Hf7ZrO16 (P1)
functional: r2SCAN
highest polar LO phonon frequency: 789 cm-1

CdCa2P2 (Cmc21)
functional: r2SCAN
highest polar LO phonon frequency: 341 cm-1

Cs2KCoF6 (Immm)
functional: r2SCAN+U and HSE06
highest polar LO phonon frequency: 531 cm-1

Sr2TeF2 (I4/mmm)
functional: r2SCAN
highest polar LO phonon frequency: 363 cm-1

FeHC5O4 (C2/m)
functional: r2SCAN+U and HSE06
highest polar LO phonon frequency: 3214 cm-1

IrInSe3 (R-3)
functional: r2SCAN and r2SCAN+rVV10
highest polar LO phonon frequency: 232 cm-1

garnet-type Cr2Mn3Ge3O12
functional: r2SCAN+U and HSE06
highest polar LO phonon frequency: 824 cm-1

BaCu2V2O8 (I-42d)
functional: r2SCAN and HSE06
highest polar LO phonon frequency: 929 cm-1

Zr3K2OF12 (R-3m)
functional: r2SCAN
highest polar LO phonon frequency: 688 cm-1

Sc2Ba9Si6O24 (R-3)
functional: r2SCAN
highest polar LO phonon frequency: 1061 cm-1

VCr2S4 (C2/m)
functional: r2SCAN and HSE06
highest polar LO phonon frequency: 402 cm-1

Cu2SrSiS4 (I-42m)
functional: r2SCAN
highest polar LO phonon frequency: 552 cm-1

SnMg4Si (R-3m)
functional: r2SCAN
highest polar LO phonon frequency: 321 cm-1

Li2SrGeS4 (I-42m)
functional: r2SCAN
highest polar LO phonon frequency: 450 cm-1

WScCa2O6 (P21/c)
functional: r2SCAN+U and HSE06
highest polar LO phonon frequency: 763 cm-1

alpha-MoO3
functional: r2SCAN and r2SCAN+rVV10
highest polar LO phonon frequency: 1061 cm-1

Cs2MnSO4F3 (P21/c)
functional: r2SCAN+U and HSE06
highest polar LO phonon frequency: 1234 cm-1

InBiS3 (Pnma)
functional: r2SCAN and r2SCAN+rVV10
highest polar LO phonon frequency: 313 cm-1

ScAgBaSeS2 (Cmcm)
functional: r2SCAN
highest polar LO phonon frequency: 309 cm-1

YSb3S6 (P21/m)
functional: r2SCAN and r2SCAN+rVV10
highest polar LO phonon frequency: 361 cm-1

TiMnIrGe (F-43m)
functional: r2SCAN
highest polar LO phonon frequency: 346 cm-1

kukharenkoite Ba2CeC3O9F
functional: r2SCAN+U and HSE06
highest polar LO phonon frequency: 1558 cm-1

InAuSe2 (I-42m)
functional: r2SCAN and r2SCAN+rVV10
highest polar LO phonon frequency: 239 cm-1

Mn2Sr3O6 (R-3c)
functional: r2SCAN+U and HSE06
highest polar LO phonon frequency: 627 cm-1

SnInAgSe4 (I-4)
functional: r2SCAN and r2SCAN+rVV10
highest polar LO phonon frequency: 249 cm-1

Mg2Ga2SeS4 (P-3m1)
functional: r2SCAN and r2SCAN+rVV10
highest polar LO phonon frequency: 463 cm-1

InCa3N3 (Cmcm)
functional: r2SCAN
highest polar LO phonon frequency: 608 cm-1

MgGeS3O12 (R3c)
functional: r2SCAN
highest polar LO phonon frequency: 1350 cm-1

O'3-NiNaO2 (C2/m)
functional: r2SCAN+U and HSE06
highest polar LO phonon frequency: 689 cm-1

Ba3Si6O12N2 (P-3)
functional: r2SCAN
highest polar LO phonon frequency: 1129 cm-1

Pm2O3 (C2/m)
functional: r2SCAN
highest polar LO phonon frequency: 601 cm-1

In2Ba3P4 (Pnnm)
functional: r2SCAN and r2SCAN+rVV10
highest polar LO phonon frequency: 317 cm-1